Computed values

HfO2: monoclinic HfO2 with 2 O added, in charge state −2, structure adc103 | PBEsol | E − E$_{initial}$: -0.40 eV
²H at 180 °C and −1 GPa in Pd with 1000 vacancies per million lattice sites | PBE (remark: positive pressure is hydrostatic tension) | activation energy for migration: 0.229 eV | binding energy of the trapping center: 0.160 eV
LuSbO$_4$ [No. 65] | r²SCAN+rVV10 | crystal density: 7.85 g/cm3 | energy relative to competing phases: 72 meV/atom | cohesive energy per atom: 5.73 eV/atom
SnBO$_3$ [No. 148] | r2SCAN | crystal density: 4.97 g/cm3 | energy relative to competing phases: 60 meV/atom | cohesive energy per atom: 5.66 eV/atom
NaCl-type CaSe | r2SCAN | E$_f$: -2.3 eV/atom [expt.: formation enthalpy -88 kcal/mol (298 K)]
Ti$_3$SnN$_2$ (titanium tin nitride) [No. 194] | r2SCAN | V/N: 13 Å3/atom
Sc$_2$PoO$_2$ [No. 139] | r²SCAN+rVV10 | E$_f$: -2.9 eV/atom
Si: silicon with 1 B and 2 O added, and 2 Si removed, in charge state −1, structure c14b47 | PBEsol | E − E$_{initial}$: -0.39 eV